DFT results

monoclinic As2BiPS6 (Pm, no. 6) / DFT (LDA) (remark: doubtful: it includes the strain energy of another functional's geometry) / enthalpy of mixing ΔH_mix from the P21/m end members BiAs3S6 and BiP3S6: -0.302 meV atom⁻¹